Relaxed structures from a DFT study of Ni on Si's site at the 90° Shockley partial in Si (Fd-3m)

They can include metastable forms and reference structures, such as a clean host or a free molecule. Learned potentials proposed many of the starting structures, and made any amorphous part.

The defect in the dipole's cell (NiSi575, charge +2), relaxed in r2SCAN:
576
Lattice="18.8433 -18.9121 -0.0004 21.0148 18.9121 -0.0003 0 0 15.3992" pbc="T T T"
Si 16.439 -12.999 0.043
Si 23.077 -12.993 0.044
Si 18.658 -12.21 0.037
Si 25.253 -12.159 0.036
Si 11.927 -9.856 0.03
Si 9.71 -5.791 0.046
Si 30.713 5.786 0.044
Si 32.94 6.655 0.047
Si 26.259 9.058 0.001
Si 28.498 9.855 0.032
Si 21.757 12.212 0.035
Si 17.336 13.01 0.03
Si 23.974 12.997 0.046
Si 20.999 -16.155 0.099
Si 16.531 -15.361 0.082
Si 7.479 -6.658 0.051
Si 9.7 -3.375 0.067
Si 31.775 -2.854 0.116
Si 5.071 -2.751 0.107
Si 35.326 2.745 0.092
Si 8.648 2.896 0.128
Si 30.711 3.365 0.067
Si 4.338 3.564 0.101
Si 17.227 15.362 0.086
Si 23.871 15.358 0.089
Si 19.408 16.164 0.086
Si 37.876 -0.398 0.153
Si 2.477 0.399 0.188
Si 35.579 0.381 0.189
Si 4.735 -0.396 0.259
Si 9.092 0.618 0.532
Si 31.284 -0.593 0.578
Si 11.364 0.627 1.421
Si 29.037 -0.618 1.494
Si 15.751 -0.396 1.688
Si 24.667 0.411 1.721
Si 26.366 -5.929 1.846
Si 26.426 -3.593 1.816
Si 13.152 -3.476 1.822
Si 19.902 -3.539 1.828
Si 28.636 -2.905 1.799
Si 15.452 -2.743 1.817
Si 22.137 -2.735 1.821
Si 22.412 -0.383 1.766
Si 18.014 0.395 1.75
Si 18.289 2.747 1.813
Si 24.969 2.756 1.832
Si 11.777 2.911 1.779
Si 20.525 3.547 1.825
Si 27.263 3.497 1.846
Si 13.992 3.6 1.796
Si 14.052 5.94 1.836
Si 15.29 -9.841 1.927
Si 21.94 -9.847 1.917
Si 28.519 -9.797 1.864
Si 17.521 -9.058 1.916
Si 24.138 -9.042 1.907
Si 30.74 -6.788 1.861
Si 17.558 -6.692 1.874
Si 24.161 -6.697 1.869
Si 13.086 -5.858 1.877
Si 19.791 -5.902 1.866
Si 20.635 5.909 1.865
Si 27.335 5.873 1.89
Si 16.255 6.718 1.852
Si 22.867 6.699 1.875
Si 9.685 6.799 1.858
Si 16.274 9.068 1.885
Si 22.903 9.064 1.916
Si 11.905 9.809 1.863
Si 25.134 9.847 1.929
Si 18.478 9.856 1.909
Si 18.438 12.212 1.949
Si 17.675 -16.147 2.014
Si 19.88 -15.357 2.013
Si 13.084 -13.019 1.978
Si 19.773 -12.998 1.968
Si 15.311 -12.213 1.964
Si 21.975 -12.205 1.962
Si 10.815 -9.029 1.957
Si 10.829 -6.624 1.959
Si 32.916 -5.969 1.952
Si 6.325 -5.891 1.981
Si 32.855 -3.639 2.018
Si 6.249 -3.517 2.018
Si 34.986 -2.755 2.027
Si 8.471 -2.652 2.028
Si 31.949 2.662 2.031
Si 5.435 2.765 2.036
Si 34.171 3.522 2.012
Si 7.567 3.658 2.04
Si 7.504 5.99 1.968
Si 29.595 6.626 1.96
Si 29.611 9.031 1.958
Si 25.111 12.219 1.965
Si 20.639 13.004 1.961
Si 20.527 15.364 2.005
Si 22.73 16.151 2.017
Si 1.383 -0.403 2.092
Si 38.976 0.401 2.075
Si 34.602 -0.41 2.19
Si 5.807 0.418 2.205
Si 8.088 -0.315 2.39
Si 32.332 0.334 2.404
Si 12.38 -0.306 3.417
Si 28.037 0.319 3.469
Si 25.749 -0.393 3.617
Si 14.676 0.407 3.591
Si 29.647 -3.747 3.742
Si 16.554 -3.539 3.749
Si 18.814 -2.751 3.749
Si 25.423 -2.739 3.73
Si 12.03 -2.649 3.739
Si 19.085 -0.397 3.688
Si 21.338 0.41 3.696
Si 14.999 2.753 3.716
Si 17.22 3.545 3.739
Si 10.773 3.756 3.73
Si 18.633 -9.842 3.846
Si 25.222 -9.826 3.837
Si 14.167 -9.051 3.848
Si 20.849 -9.051 3.837
Si 27.42 -9.05 3.79
Si 14.198 -6.669 3.807
Si 20.883 -6.689 3.797
Si 27.424 -6.73 3.775
Si 29.644 -6.051 3.772
Si 16.452 -5.904 3.795
Si 23.097 -5.887 3.788
Si 23.203 -3.528 3.751
Si 28.394 2.663 3.756
Si 21.61 2.763 3.753
Si 23.868 3.552 3.759
Si 17.322 5.907 3.778
Si 23.973 5.916 3.801
Si 10.777 6.061 3.772
Si 12.998 6.739 3.768
Si 19.54 6.697 3.792
Si 26.224 6.684 3.816
Si 13.002 9.059 3.79
Si 19.573 9.058 3.83
Si 15.2 9.837 3.824
Si 21.788 9.849 3.843
Si 20.996 -16.155 3.947
Si 16.55 -15.351 3.936
Si 16.448 -12.989 3.895
Si 23.075 -12.995 3.894
Si 18.665 -12.205 3.888
Si 25.251 -12.162 3.885
Si 11.928 -9.851 3.882
Si 7.48 -6.659 3.902
Si 9.71 -5.791 3.897
Si 9.7 -3.375 3.917
Si 35.35 2.759 3.949
Si 30.724 3.385 3.922
Si 4.336 3.562 3.95
Si 30.715 5.797 3.899
Si 32.946 6.662 3.899
Si 26.257 9.063 3.853
Si 28.499 9.853 3.885
Si 15.171 12.169 3.867
Si 21.756 12.213 3.881
Si 17.347 13 3.883
Si 23.973 12.996 3.894
Si 17.245 15.354 3.936
Si 23.871 15.359 3.935
Si 19.424 16.161 3.942
Si 31.775 -2.879 3.955
Si 5.071 -2.751 3.953
Si 37.943 -0.394 4.026
Si 2.47 0.398 4.025
Si 8.646 2.893 3.978
Si 4.731 -0.396 4.1
Si 35.69 0.405 4.08
Si 31.331 -0.605 4.382
Si 9.09 0.616 4.382
Si 29.072 -0.612 5.309
Si 11.362 0.626 5.272
Si 15.753 -0.395 5.543
Si 28.651 -2.897 5.643
Si 22.423 -0.383 5.615
Si 18.017 0.396 5.611
Si 24.683 0.409 5.565
Si 11.776 2.909 5.631
Si 13.991 3.598 5.65
Si 28.518 -9.799 5.714
Si 30.738 -6.786 5.707
Si 17.559 -6.691 5.725
Si 24.165 -6.692 5.718
Si 13.087 -5.858 5.729
Si 19.791 -5.901 5.718
Si 26.371 -5.922 5.694
Si 26.436 -3.583 5.66
Si 13.153 -3.476 5.673
Si 19.903 -3.538 5.679
Si 15.453 -2.742 5.669
Si 22.137 -2.734 5.671
Si 18.288 2.75 5.665
Si 24.977 2.755 5.678
Si 20.524 3.548 5.681
Si 27.274 3.491 5.684
Si 14.052 5.938 5.692
Si 20.634 5.91 5.718
Si 27.339 5.869 5.735
Si 16.258 6.71 5.711
Si 22.866 6.7 5.73
Si 9.684 6.798 5.708
Si 11.904 9.811 5.711
Si 13.087 -13.019 5.829
Si 19.778 -12.994 5.82
Si 15.314 -12.212 5.816
Si 21.979 -12.202 5.813
Si 15.291 -9.84 5.778
Si 21.943 -9.844 5.768
Si 17.522 -9.057 5.767
Si 10.815 -9.03 5.81
Si 24.14 -9.038 5.757
Si 10.83 -6.624 5.811
Si 32.922 -5.985 5.796
Si 6.322 -5.887 5.83
Si 7.503 5.989 5.818
Si 29.599 6.62 5.818
Si 29.613 9.028 5.813
Si 16.28 9.057 5.752
Si 22.901 9.066 5.768
Si 18.482 9.85 5.76
Si 25.132 9.849 5.781
Si 18.448 12.204 5.8
Si 25.109 12.221 5.817
Si 20.647 13 5.813
Si 17.687 -16.143 5.869
Si 19.889 -15.353 5.867
Si 32.865 -3.658 5.852
Si 6.246 -3.514 5.868
Si 34.995 -2.764 5.868
Si 8.469 -2.651 5.878
Si 39.027 0.41 5.941
Si 31.959 2.655 5.879
Si 5.432 2.765 5.886
Si 34.179 3.522 5.865
Si 7.565 3.657 5.89
Si 20.54 15.358 5.857
Si 22.74 16.15 5.869
Si 1.415 -0.401 5.951
Si 34.636 -0.416 6.026
Si 5.797 0.416 6.054
Si 8.081 -0.314 6.24
Si 32.368 0.323 6.217
Si 12.377 -0.307 7.267
Si 28.067 0.328 7.303
Si 14.671 0.405 7.441
Si 19.105 -0.397 7.545
Si 25.778 -0.39 7.46
Si 27.422 -9.046 7.64
Si 20.887 -6.687 7.647
Si 27.427 -6.727 7.622
Si 29.646 -6.046 7.619
Si 16.453 -5.904 7.646
Si 23.102 -5.884 7.638
Si 29.659 -3.743 7.587
Si 16.558 -3.539 7.601
Si 23.21 -3.524 7.598
Si 18.82 -2.75 7.602
Si 25.43 -2.732 7.574
Si 12.028 -2.649 7.589
Si 21.37 0.405 7.558
Si 28.402 2.665 7.598
Si 14.999 2.75 7.567
Si 21.619 2.76 7.604
Si 17.22 3.542 7.592
Si 23.879 3.544 7.611
Si 10.772 3.759 7.58
Si 17.324 5.902 7.634
Si 10.777 6.065 7.623
Si 12.997 6.749 7.621
Si 19.54 6.698 7.645
Si 12.999 9.072 7.644
Si 16.449 -12.992 7.746
Si 23.077 -12.993 7.745
Si 18.666 -12.205 7.74
Si 25.253 -12.159 7.736
Si 11.929 -9.857 7.733
Si 18.635 -9.842 7.697
Si 25.224 -9.824 7.688
Si 14.166 -9.054 7.699
Si 20.851 -9.049 7.688
Si 7.477 -6.654 7.75
Si 14.199 -6.671 7.658
Si 9.709 -5.79 7.746
Si 23.976 5.91 7.651
Si 26.229 6.676 7.665
Si 19.574 9.059 7.685
Si 26.258 9.058 7.703
Si 15.197 9.85 7.682
Si 21.789 9.85 7.697
Si 28.496 9.86 7.731
Si 15.168 12.188 7.728
Si 21.757 12.213 7.737
Si 17.353 12.993 7.728
Si 23.974 12.998 7.747
Si 21 -16.154 7.802
Si 16.551 -15.353 7.789
Si 9.698 -3.374 7.767
Si 31.795 -2.899 7.783
Si 5.071 -2.75 7.808
Si 35.354 2.748 7.799
Si 8.646 2.896 7.829
Si 30.737 3.346 7.787
Si 4.338 3.564 7.802
Si 30.722 5.775 7.756
Si 32.945 6.653 7.751
Si 17.258 15.342 7.774
Si 23.871 15.36 7.791
Si 19.432 16.158 7.788
Si 37.964 -0.395 7.869
Si 2.475 0.399 7.892
Si 35.719 0.399 7.916
Si 4.734 -0.395 7.96
Si 31.388 -0.622 8.189
Si 9.088 0.618 8.231
Si 29.14 -0.6 9.13
Si 11.36 0.626 9.121
Si 15.75 -0.397 9.39
Si 24.758 0.396 9.441
Si 26.378 -5.911 9.541
Si 26.446 -3.573 9.502
Si 13.152 -3.476 9.522
Si 19.912 -3.538 9.531
Si 28.655 -2.868 9.476
Si 15.452 -2.743 9.518
Si 22.152 -2.734 9.524
Si 22.47 -0.386 9.48
Si 18.014 0.395 9.455
Si 18.29 2.747 9.515
Si 24.991 2.749 9.532
Si 11.775 2.909 9.48
Si 20.526 3.549 9.528
Si 27.286 3.48 9.538
Si 13.989 3.598 9.498
Si 14.052 5.939 9.54
Si 15.284 -9.854 9.628
Si 21.946 -9.842 9.618
Si 28.522 -9.786 9.565
Si 17.518 -9.064 9.616
Si 24.144 -9.033 9.607
Si 30.74 -6.758 9.563
Si 17.559 -6.696 9.575
Si 24.172 -6.687 9.567
Si 13.086 -5.857 9.578
Si 19.793 -5.902 9.567
Si 20.635 5.91 9.567
Si 27.343 5.862 9.587
Si 16.257 6.712 9.561
Si 22.867 6.699 9.578
Si 9.686 6.807 9.559
Si 16.278 9.06 9.603
Si 22.902 9.065 9.618
Si 11.904 9.831 9.566
Si 25.133 9.848 9.63
Si 18.48 9.853 9.613
Si 17.683 -16.148 9.723
Si 19.886 -15.354 9.719
Si 13.071 -13.055 9.678
Si 19.778 -12.995 9.672
Si 15.301 -12.233 9.665
Si 21.979 -12.2 9.664
Si 10.815 -9.028 9.657
Si 10.829 -6.623 9.659
Si 6.323 -5.888 9.681
Si 32.917 -5.947 9.659
Si 32.852 -3.604 9.73
Si 6.247 -3.515 9.72
Si 35.015 -2.782 9.703
Si 8.47 -2.65 9.729
Si 5.437 2.768 9.738
Si 34.156 3.467 9.716
Si 7.568 3.662 9.741
Si 7.507 5.995 9.669
Si 29.596 6.634 9.654
Si 29.61 9.036 9.655
Si 18.443 12.209 9.656
Si 25.111 12.22 9.667
Si 20.643 13.002 9.667
Si 20.534 15.36 9.713
Si 22.734 16.151 9.724
Si 1.4 -0.4 9.813
Si 39.001 0.403 9.81
Si 31.943 2.537 9.757
Si 34.685 -0.44 9.851
Si 5.804 0.42 9.909
Si 8.085 -0.314 10.092
Si 32.403 0.124 10.117
Si 12.377 -0.307 11.116
Si 28.268 0.299 11.212
Si 25.889 -0.41 11.339
Si 14.671 0.406 11.289
Si 29.704 -3.61 11.439
Si 16.557 -3.54 11.448
Si 18.819 -2.751 11.448
Si 25.459 -2.739 11.435
Si 12.028 -2.649 11.438
Si 19.097 -0.398 11.384
Si 21.357 0.406 11.389
Si 14.999 2.751 11.415
Si 17.22 3.542 11.44
Si 10.773 3.759 11.43
Si 18.632 -9.845 11.547
Si 25.24 -9.802 11.537
Si 14.167 -9.053 11.547
Si 20.849 -9.05 11.537
Si 27.441 -9.009 11.489
Si 14.2 -6.671 11.506
Si 20.889 -6.687 11.497
Si 27.459 -6.675 11.472
Si 29.68 -5.951 11.468
Si 16.453 -5.905 11.494
Si 23.107 -5.882 11.488
Si 23.226 -3.522 11.452
Si 28.424 2.667 11.457
Si 21.619 2.76 11.45
Si 23.88 3.547 11.456
Si 17.324 5.902 11.482
Si 23.977 5.911 11.499
Si 10.778 6.065 11.472
Si 12.997 6.747 11.467
Si 19.54 6.699 11.494
Si 26.229 6.677 11.512
Si 12.999 9.069 11.488
Si 19.573 9.06 11.535
Si 21.789 9.849 11.546
Si 15.193 9.854 11.53
Si 16.539 -15.363 11.64
Si 16.441 -13.001 11.596
Si 23.085 -12.984 11.595
Si 18.659 -12.209 11.589
Si 25.262 -12.143 11.586
Si 11.931 -9.853 11.579
Si 7.479 -6.657 11.601
Si 9.709 -5.79 11.596
Si 9.699 -3.374 11.617
Si 31.799 -2.583 11.579
Si 30.726 3.398 11.599
Si 30.72 5.807 11.584
Si 32.946 6.659 11.594
Si 26.259 9.058 11.551
Si 28.498 9.856 11.582
Si 15.159 12.195 11.576
Si 21.757 12.212 11.587
Si 17.344 13 11.587
Si 23.974 12.997 11.597
Si 17.24 15.349 11.637
Si 23.871 15.359 11.641
Si 19.418 16.158 11.645
Si 21.003 -16.151 11.652
Si 5.07 -2.75 11.658
Si 37.922 -0.4 11.744
Si 2.476 0.401 11.742
Si 35.34 2.731 11.653
Si 8.647 2.896 11.679
Si 4.342 3.57 11.652
Si 4.734 -0.394 11.81
Si 35.65 0.373 11.804
Ni 31.112 -0.44 11.926
Si 9.09 0.618 12.082
Si 11.362 0.627 12.971
Si 29.19 -0.58 13.21
Si 15.75 -0.397 13.237
Si 24.723 0.399 13.246
Si 22.446 -0.386 13.302
Si 18.014 0.395 13.3
Si 11.776 2.91 13.329
Si 13.99 3.599 13.347
Si 28.521 -9.785 13.411
Si 30.732 -6.758 13.397
Si 17.557 -6.698 13.424
Si 24.174 -6.686 13.418
Si 13.086 -5.858 13.426
Si 19.791 -5.904 13.415
Si 26.382 -5.911 13.398
Si 26.459 -3.574 13.375
Si 13.152 -3.477 13.371
Si 19.908 -3.54 13.376
Si 28.671 -2.862 13.378
Si 15.453 -2.743 13.366
Si 22.146 -2.735 13.368
Si 18.29 2.746 13.362
Si 24.986 2.748 13.375
Si 20.526 3.548 13.375
Si 27.282 3.483 13.384
Si 14.052 5.939 13.388
Si 20.635 5.91 13.416
Si 27.341 5.863 13.433
Si 16.256 6.712 13.409
Si 22.867 6.699 13.426
Si 9.686 6.808 13.406
Si 16.277 9.061 13.448
Si 11.903 9.832 13.404
Si 13.06 -13.053 13.526
Si 19.777 -12.995 13.519
Si 15.293 -12.235 13.513
Si 21.979 -12.199 13.512
Si 15.281 -9.856 13.477
Si 21.946 -9.842 13.466
Si 17.515 -9.066 13.465
Si 10.815 -9.03 13.505
Si 24.144 -9.032 13.456
Si 10.83 -6.625 13.508
Si 6.323 -5.888 13.531
Si 32.885 -5.893 13.469
Si 32.806 -3.525 13.508
Si 31.879 2.603 13.546
Si 7.507 5.996 13.517
Si 29.599 6.625 13.506
Si 29.612 9.03 13.507
Si 22.903 9.065 13.467
Si 25.134 9.847 13.479
Si 18.478 9.855 13.463
Si 18.441 12.21 13.506
Si 25.111 12.219 13.516
Si 20.642 13.001 13.516
Si 17.682 -16.148 13.57
Si 19.884 -15.354 13.567
Si 6.248 -3.516 13.569
Si 34.978 -2.755 13.564
Si 8.47 -2.651 13.578
Si 5.437 2.768 13.587
Si 34.13 3.47 13.556
Si 7.569 3.662 13.59
Si 20.53 15.359 13.562
Si 22.732 16.15 13.572
Si 1.4 -0.402 13.659
Si 34.447 -0.445 13.687
Si 39.002 0.404 13.654
Si 32.021 0.195 13.839
Si 5.804 0.419 13.757
Si 8.086 -0.314 13.941
Si 12.378 -0.307 14.965
Si 28.009 0.334 15.058
Si 14.672 0.405 15.138
Si 19.096 -0.398 15.231
Si 25.736 -0.397 15.181
Si 21.356 0.406 15.232
Si 27.422 -9.046 15.34
Si 20.884 -6.691 15.345
Si 27.427 -6.727 15.327
Si 29.648 -6.052 15.327
Si 16.452 -5.905 15.343
Si 23.099 -5.888 15.336
Si 29.659 -3.751 15.307
Si 16.556 -3.539 15.297
Si 23.204 -3.53 15.3
Si 18.818 -2.751 15.296
Si 25.424 -2.741 15.283
Si 12.029 -2.649 15.288
Si 28.379 2.669 15.322
Si 14.999 2.75 15.264
Si 21.616 2.76 15.298
Si 17.221 3.541 15.288
Si 23.876 3.546 15.302
Si 10.774 3.761 15.278
Si 17.324 5.901 15.329
Si 23.976 5.911 15.347
Si 10.778 6.067 15.319
Si 19.54 6.698 15.343
Si 12.997 6.751 15.314
Si 12.997 9.074 15.332
Si 18.631 -9.846 15.395
Si 25.224 -9.824 15.387
Si 14.165 -9.054 15.397
Si 20.847 -9.053 15.385
Si 14.198 -6.671 15.356
Si 26.228 6.678 15.361
Si 19.574 9.059 15.382
Si 21.789 9.849 15.394
Si 15.186 9.874 15.362
Si 15.146 12.222 15.395
